Computed values

According to r2SCAN, potassium lithium thorium sulfide (K2Li2ThS4) (space group C2/m) has a ΔH_f of -1.83 eV/atom.
At the PBEsol level, scandium aluminum nitride (Sc3Al2N5) (space group I4/mmm) shows an arithmetic mean of the Voigt and Reuss shear moduli of 169.9 GPa, a Young's modulus (Voigt–Reuss–Hill average) of 405.7 GPa, a stiffness matrix element C11 of 461.7 GPa, a stiffness matrix element C12 of 66.95 GPa and a stiffness matrix element C13 of 131.4 GPa.